Calculated properties

r2SCAN on HSE06 geometries gives As_Zr in monoclinic zirconium(IV) oxide in P2₁/c, no. 14 (charge -2, spin 1/2, about C1 symmetry, nucleus: Zr with 7 O at 2.06 to 2.28 Å, 3.16 Å from the atom with the most spin) (remark: this charge is never the stable one) an e²qQ/h (⁹¹Zr) of -21.4 MHz and a net unpaired spin inside the atomic Voronoi polyhedron of 0.015 electrons.
PBEsol on HSE06 geometries predicts that F on O's site next to interstitial H in HfZrO4 in Pc (polar orthorhombic phase, Hf and Zr in alternate (001) planes, charge +1, spin 1/2, on the O site with 1 Hf and 2 Zr at a mean 2.11 Å, about C1 symmetry, nucleus: Zr with 7 O at 2.07 to 2.21 Å, 3.34 Å from the atom with the most spin) (remark: not checked against measurements; this charge is never the stable one) has an e²qQ/h (⁹¹Zr) of 16.3 MHz.
PBEsol on HSE06 geometries predicts that Vac_Si in zircon-type ZrSiO₄ (charge -1, spin 1/2, about C1 symmetry, nucleus: Zr with 8 O at 1.98 to 2.39 Å, 3.21 Å from the atom with the most spin) (remark: the state is in doubt) has an e²qQ/h (⁹¹Zr) of 28.0 MHz and a net unpaired spin inside the atomic Voronoi polyhedron of -0.002 electrons.